Calculated properties

Calculations on beryllium replacing boron (BeB) in hexagonal boron nitride (at the measured lattice, charge 0, spin 1/2, about C2v symmetry, nucleus: B with 3 N at 1.44 to 1.45 Å, 1.44 Å from the atom with the most spin, mean of 2 alike) with DD-PBE0 on HSE06 geometries yield an isotropic ¹¹B hyperfine coupling a of -16.7 MHz, an axial ¹¹B hyperfine coupling b (A∥ = a + 2b) of 2.65 MHz, a quadrupole coupling eQVzz/h of ¹¹B of 3.74 MHz and a net spin on the atom (in its Voronoi cell) of -0.011 electrons.